DFT results

amorphous In-Ga oxide (In:Ga = 2:1), O atom (bonded to 3 In and 1 Ga; 3.35 Å from the defect) at an O vacancy (charge +2; the missing O was bonded to 4 In; nearest metals In at 2.1 Å, In at 2.2 Å, In at 2.4 Å, In at 2.7 Å and In at 3.2 Å) by r2SCAN (remark: not checked against measurements; a learned potential made the glass; without the cell's charged background, about 0.2 eV higher per unit of positive charge; with the core hole its sign may differ) → initial-state oxygen 1s core-electron binding energy minus its mean value in the film without defects 0.64 eV, change in the atom's initial-state O 1s binding energy on introducing the defect 0.10 eV
amorphous In-Ga oxide (In:Ga = 1:1), O atom (bonded to 1 In and 2 Ga; 2.82 Å from the defect) at an O vacancy with one H 2.1 Å away (charge -1; as H on metal; the missing O was bonded to 3 Ga; the metals nearest to the vacant site are Ga at 1.7 Å, In at 1.7 Å, Ga at 2.7 Å, Ga at 3.3 Å and Ga at 3.4 Å) by r2SCAN (remark: not checked against measurements; a learned potential made the glass; metals trap two of the electrons, and in HSE06 such forms are almost never as stable as charge +1; includes a lasting rearrangement of the glass; without the cell's charged background, about 0.2 eV higher per unit of positive charge; with the core hole its sign may differ) → initial-state oxygen 1s core-electron binding energy minus its mean value in the film without defects 0.10 eV, change in the atom's initial-state O 1s binding energy on introducing the defect -0.01 eV
amorphous In-Ga-Zn-O (In:Ga:Zn = 1:3:2), O atom (bonded to 2 Ga and 2 Zn; to 1 Ga and 2 Zn without the defect; 2.39 Å from the defect) at an O vacancy holding two H (charge 0; as two H on metals; the missing O was bonded to 1 Ga and 3 Zn; nearest metals Zn at 1.7 Å, Zn at 2.0 Å, Ga at 2.3 Å, Zn at 2.9 Å and Ga at 3.2 Å) by r2SCAN (remark: not checked against measurements; a learned potential made the glass; with the core hole its sign may differ) → initial-state oxygen 1s core-electron binding energy minus its mean value in the film without defects 0.22 eV, change in the atom's initial-state O 1s binding energy on introducing the defect 0.41 eV
amorphous In-Ga-Zn-O (In:Ga:Zn = 1:3:6), O atom (neighbours Ga at 1.83 Å (which has 4 O), Ga at 1.84 Å (4 O), Zn at 1.99 Å (4 O)), no defects, quench #7 by r2SCAN (remark: not checked against measurements; a learned potential made the glass) → initial-state oxygen 1s core-electron binding energy minus its mean value in the film without defects -0.09 eV
amorphous gallium-zinc oxide (1:1 Ga:Zn), O atom (bonded to 1 Ga and 2 Zn; 2.62 Å from the defect) at an O vacancy holding one H (charge -1; as H on metal; the missing O was bonded to 2 Ga and 1 Zn; nearest metals Ga at 1.2 Å, Ga at 1.7 Å, Zn at 2.7 Å, Ga at 3.5 Å and Zn at 3.6 Å) by r2SCAN (remark: not checked against measurements; a learned potential made the glass; metals trap two of the electrons; without the cell's charged background, about 0.2 eV higher per unit of positive charge; with the core hole its sign may differ) → initial-state oxygen 1s core-electron binding energy minus its mean value in the film without defects -0.48 eV, change in the atom's initial-state O 1s binding energy on introducing the defect -0.13 eV
amorphous In-Ga-Zn oxide (In:Ga:Zn = 5:1:6), O atom (bonded to 1 In and 3 Zn; 3.10 Å from the defect) at interstitial H (charge -1; as H on metal; nearest metals Zn at 1.6 Å, In at 2.0 Å, Zn at 2.4 Å, Zn at 2.6 Å and Zn at 3.2 Å) by r2SCAN (remark: not checked against measurements; a learned potential made the glass; usually not the lowest form at this charge; includes a lasting rearrangement of the glass; without the cell's charged background, about 0.2 eV higher per unit of positive charge; with the core hole its sign may differ) → initial-state oxygen 1s core-electron binding energy minus its mean value in the film without defects -0.06 eV, change in the atom's initial-state O 1s binding energy on introducing the defect 0.39 eV
amorphous indium-zinc oxide (1:2 In:Zn), O atom (neighbours Zn at 1.95 Å (which has 4 O), Zn at 2.03 Å (4 O), Zn at 2.06 Å (4 O), In at 2.18 Å (6 O)), no defects, quench #6 by r2SCAN (remark: not checked against measurements; a learned potential made the glass) → initial-state oxygen 1s core-electron binding energy minus its mean value in the film without defects 0.32 eV
amorphous In-Ga-Zn oxide (In:Ga:Zn = 3:2:1), O atom (bonded to 1 In, 1 Ga and 2 Zn; 3.87 Å from the defect) at interstitial H (charge +1; as a hydroxyl; nearest metals Ga at 2.5 Å, In at 2.6 Å, In at 2.8 Å, In at 3.1 Å and In at 3.3 Å) by r2SCAN (remark: not checked against measurements; a learned potential made the glass; without the cell's charged background, about 0.2 eV higher per unit of positive charge; with the core hole its sign may differ) → initial-state oxygen 1s core-electron binding energy minus its mean value in the film without defects 0.35 eV, change in the atom's initial-state O 1s binding energy on introducing the defect 0.14 eV
amorphous In-Ga-Zn-O (In:Ga:Zn = 1:1:4), O atom (neighbours Ga at 1.86 Å (which has 3 O), Zn at 1.94 Å (4 O), In at 2.05 Å (6 O); 3.19 Å from the defect) at an O vacancy holding one H (charge -1; as H on metal; the missing O was bonded to 1 Ga and 2 Zn; nearest metals Zn at 1.4 Å, Ga at 1.8 Å, Zn at 2.0 Å, Zn at 3.4 Å and In at 3.6 Å) by r2SCAN (remark: not checked against measurements; a learned potential made the glass; it may ionize in a larger cell; metals trap two of the electrons, and in HSE06 such forms are almost never as stable as charge +1; without the cell's charged background, about 0.2 eV higher per unit of positive charge; with the core hole its sign may differ) → initial-state oxygen 1s core-electron binding energy minus its mean value in the film without defects -0.75 eV, change in the atom's initial-state O 1s binding energy on introducing the defect -0.39 eV
amorphous In-Zn oxide (In:Zn = 2:1), O atom (bonded to 3 In; 3.76 Å from the defect) at an O vacancy holding one H (charge +1; as H on metal; the missing O was bonded to 3 In; nearest metals In at 2.0 Å, In at 2.3 Å, In at 2.4 Å, In at 3.1 Å and In at 3.2 Å) by r2SCAN (remark: not checked against measurements; a learned potential made the glass; the structure isn't a minimum in HSE06; without the cell's charged background, about 0.2 eV higher per unit of positive charge; with the core hole its sign may differ) → initial-state oxygen 1s core-electron binding energy minus its mean value in the film without defects 0.19 eV, change in the atom's initial-state O 1s binding energy on introducing the defect 0.07 eV
amorphous In-Ga-Zn-O (In:Ga:Zn = 1:2:1), O atom (bonded to 1 In, 2 Ga and 1 Zn; 2.97 Å from the defect) at an O vacancy (charge +2; the missing O was bonded to 1 In, 1 Ga and 1 Zn; nearest metals Zn at 2.4 Å, Ga at 2.8 Å, In at 2.9 Å, Ga at 3.1 Å and Ga at 3.2 Å) by r2SCAN (remark: not checked against measurements; a learned potential made the glass; without the cell's charged background, about 0.2 eV higher per unit of positive charge; with the core hole its sign may differ) → initial-state oxygen 1s core-electron binding energy minus its mean value in the film without defects 0.53 eV, change in the atom's initial-state O 1s binding energy on introducing the defect 0.25 eV
amorphous gallium-zinc oxide (5:1 Ga:Zn), O atom (bonded to 3 Ga; 3.74 Å from the defect) at interstitial H (charge -1; as a hydroxyl; nearest metals Zn at 2.5 Å, Ga at 2.5 Å, Ga at 2.5 Å, Ga at 2.6 Å and Ga at 2.8 Å) by r2SCAN (remark: not checked against measurements; a learned potential made the glass; metals trap two of the electrons; includes a lasting rearrangement of the glass; without the cell's charged background, about 0.2 eV higher per unit of positive charge; with the core hole its sign may differ) → initial-state oxygen 1s core-electron binding energy minus its mean value in the film without defects 0.11 eV, change in the atom's initial-state O 1s binding energy on introducing the defect 0.04 eV
amorphous indium-gallium oxide (3:1 In:Ga), O atom (bonded to 1 In and 3 Ga; 3.38 Å from the defect) at an O vacancy (charge 0; the missing O was bonded to 3 In and 1 Ga; nearest metals In at 1.8 Å, In at 2.0 Å, Ga at 2.1 Å, In at 2.7 Å and Ga at 3.7 Å) by r2SCAN (remark: not checked against measurements; a learned potential made the glass; it may ionize in a larger cell; with the core hole its sign may differ) → initial-state oxygen 1s core-electron binding energy minus its mean value in the film without defects 0.01 eV, change in the atom's initial-state O 1s binding energy on introducing the defect 0.05 eV
amorphous indium-zinc oxide (5:1 In:Zn), O atom (bonded to 3 In and 1 Zn; 3.39 Å from the defect) at an O vacancy (charge 0; the missing O was bonded to 3 In; nearest metals In at 1.6 Å, In at 1.7 Å, In at 2.0 Å and In at 3.8 Å) by r2SCAN (remark: not checked against measurements; a learned potential made the glass; with the core hole its sign may differ) → initial-state oxygen 1s core-electron binding energy minus its mean value in the film without defects 0.18 eV, change in the atom's initial-state O 1s binding energy on introducing the defect 0.15 eV
amorphous indium-gallium oxide (1:5 In:Ga), O atom (bonded to 3 Ga; 2.56 Å from the defect) at an O vacancy holding one H (charge -1; as H on metal; the missing O was bonded to 3 Ga; nearest metals Ga at 1.8 Å, Ga at 1.8 Å, Ga at 2.0 Å, Ga at 3.3 Å and Ga at 3.6 Å) by r2SCAN (remark: not checked against measurements; a learned potential made the glass; metals trap two of the electrons, and in HSE06 such forms are almost never as stable as charge +1; without the cell's charged background, about 0.2 eV higher per unit of positive charge; with the core hole its sign may differ) → initial-state oxygen 1s core-electron binding energy minus its mean value in the film without defects 0.10 eV, change in the atom's initial-state O 1s binding energy on introducing the defect -0.11 eV
amorphous gallium-zinc oxide (2:1 Ga:Zn), O atom (bonded to 3 Ga; 3.96 Å from the defect) at an O vacancy (charge +2; the missing O was bonded to 2 Ga and 2 Zn; nearest metals Ga at 2.1 Å, Zn at 2.2 Å, Ga at 2.4 Å, Ga at 3.5 Å and Zn at 3.5 Å) by r2SCAN (remark: not checked against measurements; a learned potential made the glass; includes a lasting rearrangement of the glass; without the cell's charged background, about 0.2 eV higher per unit of positive charge; with the core hole its sign may differ) → initial-state oxygen 1s core-electron binding energy minus its mean value in the film without defects 0.46 eV, change in the atom's initial-state O 1s binding energy on introducing the defect -0.20 eV
amorphous Ga2O3, O atom (bonded to 3 Ga; 2.82 Å from the defect) at interstitial H (charge -1; as H on metal; nearest metals Ga at 1.6 Å, Ga at 2.0 Å, Ga at 3.1 Å, Ga at 3.6 Å and Ga at 3.6 Å) by r2SCAN (remark: not checked against measurements; a learned potential made the glass; usually not the lowest form at this charge; without the cell's charged background, about 0.2 eV higher per unit of positive charge; with the core hole its sign may differ) → initial-state oxygen 1s core-electron binding energy minus its mean value in the film without defects -0.18 eV, change in the atom's initial-state O 1s binding energy on introducing the defect -0.17 eV
amorphous In-Ga-Zn-O (In:Ga:Zn = 2:1:3), O atom (bonded to 2 In and 2 Zn; 3.93 Å from the defect) at interstitial H (charge +1; as a hydroxyl; nearest metals Zn at 2.4 Å, In at 2.7 Å, In at 2.7 Å, Zn at 2.9 Å and Zn at 3.0 Å) by r2SCAN (remark: not checked against measurements; a learned potential made the glass; without the cell's charged background, about 0.2 eV higher per unit of positive charge; with the core hole its sign may differ) → initial-state oxygen 1s core-electron binding energy minus its mean value in the film without defects 0.18 eV, change in the atom's initial-state O 1s binding energy on introducing the defect 0.37 eV
amorphous In-Ga oxide (In:Ga = 1:2), O atom (bonded to 3 Ga; 2.96 Å from the defect) at an O vacancy holding one H (charge +1; as H on metal; the missing O was bonded to 1 In and 2 Ga; nearest metals Ga at 1.7 Å, In at 2.2 Å, Ga at 2.4 Å, In at 3.2 Å and Ga at 3.6 Å) by r2SCAN (remark: not checked against measurements; a learned potential made the glass; without the cell's charged background, about 0.2 eV higher per unit of positive charge; with the core hole its sign may differ) → initial-state oxygen 1s core-electron binding energy minus its mean value in the film without defects -0.04 eV, change in the atom's initial-state O 1s binding energy on introducing the defect 0.10 eV
amorphous Ga-Zn oxide (Ga:Zn = 1:5), O atom (neighbours Zn at 1.89 Å (which has 4 O), Zn at 1.89 Å (4 O), Zn at 1.94 Å (4 O); 2.55 Å from the defect) at interstitial H (charge -1; as H on metal; nearest metals Zn at 1.6 Å, Zn at 1.7 Å, Zn at 2.4 Å, Zn at 2.4 Å and Zn at 3.0 Å) by r2SCAN (remark: not checked against measurements; a learned potential made the glass; usually not the lowest form at this charge; without the cell's charged background, about 0.2 eV higher per unit of positive charge; with the core hole its sign may differ) → initial-state oxygen 1s core-electron binding energy minus its mean value in the film without defects -0.99 eV, change in the atom's initial-state O 1s binding energy on introducing the defect -0.81 eV
amorphous indium-zinc oxide (1:5 In:Zn), O atom (bonded to 1 In and 2 Zn; 3.25 Å from the defect) at an O vacancy (charge +2; the missing O was bonded to 3 In and 1 Zn; nearest metals In at 2.3 Å, In at 2.4 Å, In at 2.7 Å, Zn at 2.8 Å and Zn at 3.2 Å) by r2SCAN (remark: not checked against measurements; a learned potential made the glass; without the cell's charged background, about 0.2 eV higher per unit of positive charge; with the core hole its sign may differ) → initial-state oxygen 1s core-electron binding energy minus its mean value in the film without defects -0.09 eV, change in the atom's initial-state O 1s binding energy on introducing the defect 0.11 eV
amorphous In-Ga-Zn-O (In:Ga:Zn = 5:1:3), O atom (bonded to 1 In, 1 Ga and 1 Zn; 3.04 Å from the defect) at an O vacancy (charge 0; the missing O was bonded to 4 In; nearest metals In at 1.8 Å, In at 1.9 Å, In at 1.9 Å, In at 3.6 Å and In at 3.7 Å) by r2SCAN (remark: not checked against measurements; a learned potential made the glass; with the core hole its sign may differ) → initial-state oxygen 1s core-electron binding energy minus its mean value in the film without defects -0.59 eV, change in the atom's initial-state O 1s binding energy on introducing the defect -0.10 eV
amorphous In-Ga-Zn-O (In:Ga:Zn = 2:1:1), O atom (bonded to 3 In and 1 Zn; 3.90 Å from the defect) at an O vacancy (charge 0; the missing O was bonded to 2 In, 1 Ga and 1 Zn; nearest metals Ga at 2.2 Å, Zn at 2.2 Å, In at 2.3 Å, In at 2.6 Å and In at 3.0 Å) by r2SCAN (remark: not checked against measurements; a learned potential made the glass; includes a lasting rearrangement of the glass; with the core hole its sign may differ) → initial-state oxygen 1s core-electron binding energy minus its mean value in the film without defects -0.17 eV, change in the atom's initial-state O 1s binding energy on introducing the defect -0.68 eV
amorphous In-Ga-Zn oxide (In:Ga:Zn = 3:1:1), O atom (bonded to 1 In and 2 Zn; 2.95 Å from the defect) at an O vacancy with one H 2.7 Å away (charge -1; as H on metal; the missing O was bonded to 2 In and 1 Ga; the metals nearest to the vacant site are In at 1.5 Å, Ga at 1.7 Å, In at 2.9 Å, Zn at 3.2 Å and In at 3.3 Å) by r2SCAN (remark: not checked against measurements; a learned potential made the glass; metals trap two of the electrons, and in HSE06 such forms are almost never as stable as charge +1; includes a lasting rearrangement of the glass; without the cell's charged background, about 0.2 eV higher per unit of positive charge; with the core hole its sign may differ) → initial-state oxygen 1s core-electron binding energy minus its mean value in the film without defects -0.56 eV, change in the atom's initial-state O 1s binding energy on introducing the defect 0.04 eV